DFT results

DFT (PBE) gives a two-dimensional structure of Sc₄SeTe₂S₃ (remark: doubtful) a valence band maximum below the vacuum level of 4.8 eV.
WC gives 2H-germanium (101̄0) (10.4 Å thick hydrogen-passivated film) a valence band maximum below the vacuum level of 4.2 eV.